CuBC4N4 (space group P-43m), Sb substituting for Cu, 1 in 4; HSE; calculated largest gap near EF 2.266 eV; calculated ε(lowest unoccupied) − ε(highest occupied) 2.266 eV
hexagonal MoVSe₂Te₂ (space group P6̄m2), gallium substitutional on vanadium, sublattice concentration 1/4; MVS (remark: doubtful); total spin magnetic moment of the cell 3.157 μ_B
TaIrO4 (space group C2/m), neutral Ir-on-Ta antisite, 48-atom cell; DD-PBE0 (remark: doubtful); calculated largest gap near EF 0.643 eV
Mg2CdHf3N6 (space group P31m); r²SCAN; directionally averaged hole effective mass (harmonic mean) 0.529 m_e; energy of mixing ΔE_mix (reference states: MgHfN₂ and CdHfN₂, both in space group P3m1) -0.487 meV atom⁻¹